Computed values

| Compound | System | Functional | Remark | Result |
|---|---|---|---|---|
| GeH$_4$ on clean Ge(100)-p(2×2) with buckled dimers | coverage 0.78 per nm², reacted: split into GeH3 (on Ge) and H (on Ge), 1 Ge-H bond opened | ωB97M-V//r²SCAN+rVV10 | the same calculation in r2SCAN+rVV10 missed its lab check; other products may be lower | reaction energy for chemisorption from the gas, with reaction at the surface (negative = exothermic) -1.36 eV |
| gaseous SO2I2⁻ | doublet, anion of: diiododioxosulfur | ωB97X-D3(BJ) | - | central atom–ligand distance d(S–O) 1.442 Å; central atom–ligand distance d(S–I) 2.738 Å; iodine–sulfur–iodine angle 115 °; θ(I–S–O) 106 °; oxygen–sulfur–oxygen angle 117 ° |
| a single Ru adatom on Cu(111) with Mg in a quarter of its top layer | - | transition-state theory on PBEsol with r²SCAN+rVV10's prefactor | not checked against measurements; functionals disagree on its spin; the added element's arrangement is assumed | surface-diffusion hop rate per path, lowest-barrier direction, 25 °C 0.0053 s⁻¹; surface-diffusion hop rate per path, lowest-barrier direction, 100 °C 5.0 s⁻¹; surface-diffusion hop rate per path, lowest-barrier direction, 250 °C 12000 s⁻¹; surface-diffusion hop rate per path, lowest-barrier direction, 400 °C 920000 s⁻¹ |
| CCHCHCHC(C)CHC* → CCHC(C)CHCHCC* + H* on Ru(0001) precovered with 3.9 CO/nm² | surface cell area 1.02 nm² | rev-vdW-DF2 | the barrier may be too high, as the path starts above the reactants' lowest state | TS C···H distance (bond cleavage) 1.42 Å; rigid-slab imaginary frequency at the first-order saddle point, given as a positive number 603 cm-1; Q$_{ads}$^TS (Bader, net) -1.44 e; ZPE(TS) − ZPE(reactant state) -0.20 eV |